FrLuS2, (11-20) film, about 8 Å thick (on the ordered crystal's own axes); r2SCAN; ionization energy: 4.35 eV
rhombohedral Te2As2Se (space group R-3m, rhombohedral), freestanding sheet, 2 layers thick; r2SCAN+D3(BJ); ionization energy: 4.90 eV